DFT results

With PBEsol ΔSCF on r²SCAN+rVV10 geometries, we obtain for a surface O atom (bonded to 2 Hf, and to Al of the adsorbate; level with the adsorbate-free surface's top heavy atom) beside intact adsorbed AlMe3 on bare (001) surface of monoclinic HfO2 (surface coverage 0.95 nm⁻²) (remark: its lab check passed, but had no case like this; the surface is metastable, as it has a lower form; at best metastable, as a reacted form is lower) an E_B(O 1s) (adsorbate-free surface E_vac = 0, calibrated to one experimental line) of 536.02 eV and an O 1s BE shift from the substrate signal of -0.17 eV.
With r²SCAN ΔSCF on r²SCAN+rVV10 geometries, we obtain for a surface O atom (bonded to 3 Al; 2.4 Å below the adsorbate-free surface's top heavy atom) beside reacted HfCl4 (split into Cl3Hf (on F) and Cl (on Al)) on fluorinated α-Al2O3(1-102) with 8.2 terminal and 8.2 bridging F per nm² (surface coverage 0.82 nm⁻²) (remark: its lab check passed, but had no case like this; the surface is metastable, as it has a lower form; other products may be lower) an E_B(O 1s) (adsorbate-free surface E_vac = 0, calibrated to one experimental line) of 539.95 eV, an O 1s BE shift from the substrate signal of -1.20 eV, a ΔBE_initial(O 1s) vs. substrate peak of -1.55 eV and an O 1s final-state shift vs. the substrate line of 0.35 eV.